{"compound": "PbGa₂NpBr₈", "space_group": "P2/m", "method": "r2SCAN+rVV10 shifted to the HSE06 gap", "computed absorption onset energy minus bandgap [eV]": 0.07, "threshold energy for direct absorption of 10 per micrometer [eV]": 1.62, "α_direct at λ = 589 nm [per μm]": 5.4, "theoretical maximum power conversion efficiency of a 0.5 μm thick solar cell from direct absorption [%]": 27.4}
{"compound": "Nb4AlC2", "space_group": "Cmcm", "method": "DFT (r2SCAN)", "remark": "metallic, and in good metals electrons carry most of the heat", "bulk-to-shear modulus ratio": 1.88, "P-wave velocity V_P [km/s]": 7.17, "transverse elastic wave velocity v_t [km/s]": 4.00, "average sound velocity [km/s]": 4.45, "characteristic Debye temperature Θ [K]": 549, "minimum phonon thermal conductivity [W/mK]": 1.4}
{"compound": "LaMg₄Zn₈", "space_group": "I4/mmm", "method": "DFT (r2SCAN)", "interband part of Im ε(ω) at a photon energy of 3 eV": 11, "interband part of Im ε(ω) at a photon energy of 5 eV": 4.1}
{"compound": "ZrNb2Sn", "space_group": "Cmcm", "method": "DFT (r2SCAN)", "interband part of Im ε(ω) at a photon energy of 3 eV": 16, "interband part of Im ε(ω) at a photon energy of 5 eV": 10}
{"compound": "SmMn₆Sn₆", "space_group": "P6/mmm", "method": "DFT (r2SCAN)", "bare plasma frequency ω_pl [eV]": 3.42, "v_F,rms [×10⁵ m/s]": 4.10, "figure of merit ρ_0λ [×10⁻¹⁶ Ω m²]": 19.8, "minimum plasma frequency [eV]": 2.94, "highest plasma frequency ω_p in any direction [eV]": 3.64, "electrical resistivity times electron mean free path (ρ·λ) for transport along the best axis [×10⁻¹⁶ Ω m²]": 17.3}
{"compound": "TaV₅Rh₂", "space_group": "P4̄m2", "method": "DFT (r2SCAN)", "atomic volume [Å³/atom]": 14}
{"compound": "ZrP₂S₆", "space_group": "Fdd2", "method": "r2SCAN+rVV10 shifted to the HSE06 gap", "threshold energy for direct absorption of 1 per micrometer [eV]": 3.04, "computed absorption onset energy minus bandgap [eV]": 0.04, "threshold energy for direct absorption of 10 per micrometer [eV]": 3.10, "α_direct at λ = 589 nm [per μm]": 0.00, "theoretical maximum power conversion efficiency of a 0.5 μm thick solar cell from direct absorption [%]": 4.1}
{"compound": "Sr2Pt2Zn", "space_group": "Immm", "method": "DFT (r2SCAN)", "formation energy from the elements [eV atom⁻¹]": -0.8}
{"compound": "CuScOTe", "space_group": "P4/nmm", "method": "hybrid DFT (HSE06)", "computed energy band gap [eV]": 1.2}
{"compound": "La3Ni4Ga2", "space_group": "C2/m", "method": "DFT (r2SCAN)", "shear modulus of elasticity [GPa]": 20.8, "tensile modulus [GPa]": 57.8, "ν": 0.39, "ρ [g/cm³]": 7.47, "hydrostatic bulk modulus [GPa]": 84.7, "Ranganathan–Ostoja-Starzewski anisotropy index": 2.6}
{"compound": "MgNi₃Si₂", "space_group": "P6₃/mmc", "method": "DFT (r2SCAN)", "11 component of the elastic stiffness tensor in Voigt notation [GPa]": 310, "12 component of the elastic stiffness tensor in Voigt notation [GPa]": 128, "13 component of the elastic stiffness tensor in Voigt notation [GPa]": 74.0, "33 component of the elastic stiffness tensor in Voigt notation [GPa]": 154, "44 component of the elastic stiffness tensor in Voigt notation [GPa]": 60.9}
{"compound": "MnZn2Al", "space_group": "P4/mmm", "method": "DFT (r2SCAN)", "shear modulus of elasticity [GPa]": 66.3, "tensile modulus [GPa]": 164, "ν": 0.24, "ρ [g/cm³]": 6.38, "hydrostatic bulk modulus [GPa]": 104, "Ranganathan–Ostoja-Starzewski anisotropy index": 0.40}
{"compound": "NaLuCu₂P₂", "space_group": "P3̄m1", "method": "DFT (r2SCAN)", "Lu 5d orbital occupancy per atom": 2.3, "Lu 4f orbital occupancy per atom": 14, "occupied Lu 4f band center relative to the Fermi level [eV]": -5.36, "Cu 3d orbital occupancy per atom": 9.7, "occupied Cu 3d band center relative to the Fermi level [eV]": -3.71, "P 3p orbital occupancy per atom": 4.3}
{"compound": "Rb3Bi3US8", "space_group": "R-3m", "method": "r2SCAN+rVV10", "m_e* in the ab plane [m₀]": 6.1, "effective electron mass in the c direction [m₀]": 16}
{"compound": "NbCoAl", "space_group": "P6̄2m", "method": "DFT (r2SCAN)", "real part of the dielectric constant at a wavelength of 633 nm": 7.4, "optical dielectric constant (imaginary part, 633 nm)": 31}
{"compound": "Sc₆GeP₂Te₃", "space_group": "C2/m", "method": "DFT (r2SCAN)", "formation energy from the elements [eV atom⁻¹]": -1.4}
{"compound": "TlIn₂VCl₆", "space_group": "P2₁/c", "method": "r2SCAN+U+rVV10", "V_zz(Tl) [×10²¹ V/m²]": -6.99, "η_Q(Tl)": 0.79, "V_zz(In) [×10²¹ V/m²]": 2.99, "η_Q(In)": 0.37, "abs(C_Q) for In [MHz]": 55.7, "maximum indium nuclear quadrupole resonance (NQR) frequency [MHz]": 9.19}
{"compound": "PuTc₄As₂", "space_group": "Cmmm", "method": "DFT (r2SCAN)", "orbital-resolved DOS at E_F for Pu 6d (eV⁻¹ per Pu atom)": 0.12, "orbital-resolved DOS at E_F for Pu 5f (eV⁻¹ per Pu atom)": 0.47, "orbital-resolved DOS at E_F for Tc 4d (eV⁻¹ per Tc atom)": 0.27, "orbital-resolved DOS at E_F for As 4s (eV⁻¹ per As atom)": 0.004, "orbital-resolved DOS at E_F for As 4p (eV⁻¹ per As atom)": 0.034}
{"compound": "TiTaSn", "space_group": "I4/mmm", "method": "DFT (r2SCAN)", "interband part of Im ε(ω) at a photon energy of 3 eV": 15, "interband part of Im ε(ω) at a photon energy of 5 eV": 9.8}
{"compound": "Tl₂AlCr₂Se₆", "space_group": "C2/m", "method": "DFT (r2SCAN)", "Cr spin moment magnitude (with SOC) [Bohr magnetons]": 2.89, "total m_s (with SOC) [μB per formula unit]": 5.58}
{"compound": "C₁₇H₁₉MnO₂", "space_group": "P1̄", "method": "hybrid DFT (HSE06)", "computed minimum direct energy gap [eV]": 4.09, "computed electronic band gap E_g with SOC included [eV]": 4.09}
{"compound": "K₂LiTlSb₂", "space_group": "Ibam", "system": "121Sb Mössbauer resonance", "method": "r2SCAN+rVV10", "antimony isomer shift referenced to InSb [mm/s]": 0.18, "Sb quadrupole interaction eQV_zz [mm/s]": 12.64, "V_zz(Sb) [×10²¹ V/m²]": -28.8, "η_Q(Sb)": 0.21}
{"compound": "Sc₂Ru₂C₃", "space_group": "C2/m", "method": "DFT (r2SCAN)", "44 component of the elastic stiffness tensor in Voigt notation [GPa]": 99.4, "55 component of the elastic stiffness tensor in Voigt notation [GPa]": 83.7, "66 component of the elastic stiffness tensor in Voigt notation [GPa]": 117, "15 component of the elastic stiffness tensor in Voigt notation [GPa]": 22.0, "25 component of the elastic stiffness tensor in Voigt notation [GPa]": -4.7, "35 component of the elastic stiffness tensor in Voigt notation [GPa]": 58.7}
{"compound": "Ag₂CoScF₇", "space_group": "Imma", "method": "hybrid DFT (HSE06)", "largest unsigned sphere-projected magnetic moment among cobalt sites [Bohr magnetons]": 2.64}